ferroelectric orthorhombic hafnium oxide (110)/silver aluminum telluride (110) was studied in r²SCAN+rVV10 with HSE06 band edges, where its valence band step from AgAlTe2 to HfO2 equals -3.52 eV and its conduction band step from AgAlTe2 to HfO2 equals 0.554 eV.

cadmium telluride (110)/copper gallium sulfide (110) was studied in r²SCAN+rVV10 with HSE06 band edges, where its valence band step from CuGaS2 to CdTe equals 0.226 eV and its conduction band step from CuGaS2 to CdTe equals -0.666 eV.

Within r²SCAN+rVV10 with HSE06 band edges, yttrium nitride (100)/magnesium germanium nitride (100) is found to have a valence band step from MgGeN2 to YN of 1.66 eV and a conduction band step from MgGeN2 to YN of -1.44 eV.

lead telluride (111)/thallium antimony telluride (0001), coincidence cell 2 was studied in r²SCAN+rVV10 with HSE06 band edges, where its valence band step from TlSbTe2 to PbTe equals -0.246 eV and its conduction band step from TlSbTe2 to PbTe equals 0.0286 eV.

Within r²SCAN+rVV10 with HSE06 band edges, cobalt chromite (111)/beryllium carbide (111) is found to have a valence band step from Be2C to CoCr2O4 of -1.66 eV and a conduction band step from Be2C to CoCr2O4 of 0.283 eV.

Within r²SCAN+rVV10 with HSE06 band edges, C2/c Bi2Se3O10(110) on Fd-3m Si(111), fit 3 is found to have a valence band step from Si to Bi2Se3O10 of -2.63 eV and a conduction band step from Si to Bi2Se3O10 of 0.946 eV.

aluminum arsenide (110)/copper indium sulfide (110) was studied in r²SCAN+rVV10 with HSE06 band edges, where its valence band step from CuInS2 to AlAs equals 0.211 eV and its conduction band step from CuInS2 to AlAs equals 1.00 eV.

Within r²SCAN+rVV10 with HSE06 band edges, praseodymium oxyiodide (001)/copper gallium diselenide (110) (remark: 4f levels left out) is found to have a valence band step from CuGaSe2 to PrOI of -1.23 eV and a conduction band step from CuGaSe2 to PrOI of 1.72 eV.

Pm-3m Na3OCl(100) on P42/mnm SnO2(100), fit 3 was studied in r²SCAN+rVV10 with HSE06 band edges, where its valence band step from SnO2 to Na3OCl equals 1.57 eV and its conduction band step from SnO2 to Na3OCl equals 2.37 eV.

Within r²SCAN+rVV10 with HSE06 band edges, Bi2In4S9 (001)/zinc selenide (110) is found to have a valence band step from ZnSe to Bi2In4S9 of -0.448 eV and a conduction band step from ZnSe to Bi2In4S9 of -0.485 eV.

Within r²SCAN+rVV10 with HSE06 band edges, P-43m Cu3VSe4(100) on P42/nmc HfO2(001) is found to have a valence band step from HfO2 to Cu3VSe4 of 4.48 eV and a conduction band step from HfO2 to Cu3VSe4 of -0.129 eV.

Within r²SCAN+rVV10 with HSE06 band edges, strontium nitride iodide (0001)/hexagonal molybdenum ditelluride (0001) is found to have a valence band step from MoTe2 to Sr2NI of -0.925 eV and a conduction band step from MoTe2 to Sr2NI of 0.666 eV.